Computed values

Calculations on a (0 1 0) slab of monoclinic Ti₂CuAl₃ (space group Cm) (3.8 Å film) with r²SCAN (remark: doubtful: it includes the strain energy of another functional's geometry) yield a surface energy of 1.89 J m-2.
With PET-OMAD-S (machine-learned potential), we obtain for a (1 1 0) slab of cubic InN (space group F4̄3m) (7.1 Å film) a surface energy of 1.44 J m-2.
Calculations on a (1 0 1) slab of defect stannite ZnIn₂Se₄ (10.5 Å film) with MACE-MPA-0 (machine-learned potential) yield a surface energy of 0.38 J m-2.
With GGA-PBE, we obtain for a (0 1 0) slab of monoclinic ordered AlP₀.₅As₀.₅ (space group Cm) (9.9 Å film) a surface energy of 0.79 J m-2.
Calculations on a (112̄0) slab of trigonal AgCu₂ (space group P3̄m1) (5.4 Å film) with PET-OMAD-S (machine-learned potential) yield a surface energy of 1.46 J m-2.
With GGA-PBEsol, we obtain for a (1 0 0) slab of tetragonal AgBiOTe (space group P4/nmm) (8.1 Å film) a surface energy of 0.46 J m-2.
Calculations on a (0 1 0) slab of monoclinic ordered Hf₀.₅Ti₀.₅O₂ (space group Pc) (14.8 Å film) with GGA-PBEsol yield a surface energy of 1.52 J m-2.
Calculations on a (1 0 0) slab of tetragonal KAg₂AsO₄ (space group I4̄2m) (11.8 Å film) with revPBE+D3(BJ) (remark: doubtful: it includes the strain energy of another functional's geometry) yield a surface energy of 0.65 J m-2.